r²SCAN run on zinc tantalum niobium oxide ZnTaNbO₆ [Pbcn] finished: formation energy per atom = -2.71 eV/atom
r²SCAN run on Zr-Fe-Ru-Al compound Zr₄Fe₆RuAl [P3̄m1] finished: formation energy per atom = -0.29 eV/atom
r²SCAN+rVV10 run on niobium selenide NbSe [I4₁md] finished: V/N = 17.7 Å³/atom
r²SCAN run on copper indium molybdenum oxide CuInMo₂O₈ [P1̄] finished: net spin moment = 0.00 μ_B/atom
HSE06 run on calcium lead iodide CaPbI₄ [C2/m] finished: calculated direct gap Eg^dir = 3.54 eV
r²SCAN run on sodium nickel silicide NaNi₂Si₂ [I4/mmm] finished: crystallographic density Dx = 4.50 g/cm3, cohesive energy = 4.24 eV/atom, density of states at the Fermi level = 0.501 per eV per atom
HSE06 run on gallium zirconium selenide Ga₂ZrSe₄ [P6̄m2] finished: crystallographic density Dx = 4.83 g/cm3, formation energy with respect to competing phases = 144 meV atom⁻¹
DD-RSH-CAM with spin-orbit coupling run on Ca₂WTeO₈ [I4̄] finished: calculated VBM–CBM gap = 6.64 eV
r²SCAN+rVV10 run on cesium lanthanum bismuth telluride Cs₅LaBi₄Te₁₀ [C2/m], neutral Te vacancy defect finished: total magnetic moment change ΔM upon vacancy formation = 0.00 μB
r²SCAN run on skutterudite CoAs₃ [Im3̄] finished: net spin moment = 0.00 μ_B/atom
r²SCAN run on barium rhodium copper phosphide Ba₂Rh₂Cu₄P₅ [I4/mmm], (1 0 5) surface finished: electron work function = 4.12 eV
r²SCAN run on Mg6Cu6Be [R-3m] finished: crystallographic density Dx = 4.64 g/cm3, cohesive energy = 2.97 eV/atom, density of states at the Fermi level = 0.311 per eV per atom
r²SCAN run on Rh2SnTe [P21], (100) surface finished: non-dissociative H₂ adsorption energy with the r2SCAN functional = -0.28 eV
r²SCAN run on CaAs₂O₆(1 1 1̄) [C2/c] finished: E_surf = 0.62 J/m²
PET-MAD run on ruthenium tungsten nitride RuW₅N₆ [I4/mmm], (1 1 0) surface finished: ΔE_ads of undissociated CH₄ (relaxed and computed with an ML potential) = -0.33 eV
r²SCAN run on CaMgAlPN4 [Pc] finished: formation energy per atom = -1.24 eV/atom
r²SCAN run on magnesium hafnium arsenide MgHfAs₂ [Pnnm] finished: incompressibility = 93 GPa
r²SCAN+rVV10 run on LiMgCdAlS₄ [Pc] finished: incompressibility = 55 GPa
DD-r²SCANH with spin-orbit coupling run on lithium lanthanum antimonide Li₆LaSb₃ [R3̄m] finished: DD-r²SCANH direct–fundamental gap difference Eg,dir − Eg = 0.66 eV
r²SCAN+rVV10 run on Rb₄Y₁₁ScHf₈O₃₆ [R3̄m] finished: net spin moment = 0.00 μ_B/atom
r²SCAN run on titanium platinum zinc silicide Ti₇Pt₈ZnSi₈ [F4̄3m] finished: V/N = 16.9 Å³/atom
r²SCAN+rVV10 run on calcium palladium oxide CaPdO₂ [P4/mmm], (1 1 1) surface (remark: perhaps lowered by a distortion) finished: E_surf = 1.33 J/m²
BEEF-vdW, on RPBE's structures run on Mn-Co-Pt compound MnCoPt₂ [P2/m], (0 0 1) surface, slab: large finished: ΔE_ads of O* (DFT, BEEF-vdW) = -0.11 eV
r²SCAN run on magnesium gallium tungsten oxide Mg₃Ga₂W₄O₁₈ [P321], nonmagnetic calculation finished: crystallographic density Dx = 6.90 g/cm3, cohesive energy = 5.84 eV/atom